DFT results

Crystal; System; Theory; Remark; Binding energy (positive if bound) relative to a free F atom (Fermi level at the VBM of monoclinic HfO2) [eV]
oxygen vacancy with an added fluorine atom near the interface of monoclinic HfO2(001) deposited on amorphous SiO2; 6.2 Å from interface 1 on the amorphous SiO2 side; r2SCAN; "one site in one model; includes a wider rearrangement of the stack; not checked against measurements"; 4.61